Simulation summary

Compound; Symmetry; System; Functional; Remark; Axial ⁹¹Zr hyperfine coupling b (A∥ = a + 2b) [MHz]
monoclinic ZrO2; P21/c; Sr on Zr's site next to Ta on Zr's site, charge 0, spin 1/2, about C1 symmetry, nucleus: Zr with 7 O at 2.04 to 2.24 Å, 3.13 Å from the atom with the most spin; HSE06; "this charge is never the stable one; the isotropic part lacks core polarization"; 0.18